DFT results

GGA-PBE gives TaWMo₂Si₈ [Cmm2] (at 6 GPa) a density of states within about 0.4 eV of the Fermi level of 0.233 states/eV per atom.
r²SCAN gives HfTi₃Si₄ [P2₁/m] (ordering with P21/m symmetry, 30% of pairs unlike) a density of states within about 0.4 eV of the Fermi level of 0.353 states/eV per atom.
GGA-PBE gives Ta₃VC₄ [P2₁/m] (-1% biaxial strain parallel to (001)) a density of states within about 0.4 eV of the Fermi level of 0.372 states/eV per atom.
GGA-PBEsol gives Ta3SbSe16I2 [F222] (on the lattice of Ta3NbSe16I2) a density of states within about 0.4 eV of the Fermi level of 0.313 states/eV per atom.
GGA-PBEsol gives TaNb₃Se₈ [P2/m] a density of states within about 0.4 eV of the Fermi level of 0.645 states/eV per atom.
GGA-PBE predicts that Zr₃Ni₅Si₈ [Pmm2] (at 2 GPa) has a density of states within about 0.4 eV of the Fermi level of 0.489 states/eV per atom.
TPSS gives ReAl₆ [Cmcm] (+2.4% strain along the [100] axis, no transverse cell relaxation) a density of states within about 0.4 eV of the Fermi level of 0.244 states/eV per atom.
GGA-PBEsol gives Ge5SnSiC5 [Pm] (-1% uniaxial strain along [010]) a density of states within about 0.4 eV of the Fermi level of 0.142 states/eV per atom, an energy relative to the unstrained cell of 1.236 meV/atom and a uniaxial stress, positive in tension of -2.711 GPa.
GGA-PBE gives HfTiV₂O₈ [C222] (-1.5% biaxial strain parallel to (010)) a density of states within about 0.4 eV of the Fermi level of 0.410 states/eV per atom, a spin polarisation near the Fermi level of 94.69 % and a largest spin moment on one atom of 0.987 μB.
GGA-PBE gives Cr3P [I-42m] a density of states within about 0.4 eV of the Fermi level of 1.010 states/eV per atom.
DFT-LDA predicts that RuIr3O8 [C2/m] (+3% shear strain between [001] and [100]) has a density of states within about 0.4 eV of the Fermi level of 0.454 states/eV per atom, an energy relative to the unstrained cell of 7.065 meV/atom and a shear stress of 7.376 GPa.
SCAN predicts that VCo₂PtSi₂ [P2₁/m] has a density of states within about 0.4 eV of the Fermi level of 0.723 states/eV per atom.